Calculated properties

* orthorhombic CdCs2Se2 (space group Ibam, orthorhombic): r2SCAN+rVV10 net spin moment 0.00 μ_B/atom
* trigonal HgIr5Sn6 (space group P-3m1, trigonal): DFT (r2SCAN) net spin moment 0.00 μ_B/atom
* monoclinic PSeSi (space group C2, monoclinic): r2SCAN+rVV10 net spin moment 0.00 μ_B/atom
* Hf4PdGe4 (space group Pnma): DFT (r2SCAN) net spin moment 0.00 μ_B/atom
* triclinic AgBa16Hf3O24 (space group P-1, triclinic): r2SCAN0 (remark: the magnetic order is undecided) net spin moment 0.02 μ_B/atom
* orthorhombic BiGaO8Sn2 (space group Immm, orthorhombic): DFT (r2SCAN) net spin moment 0.00 μ_B/atom
* rhombohedral Ag2MgS6Se2Sn3 (space group R-3m, rhombohedral): DFT (r2SCAN) net spin moment 0.00 μ_B/atom
* hexagonal CdS6Ta3 (space group P6322, hexagonal): DFT (r2SCAN) net spin moment 0.00 μ_B/atom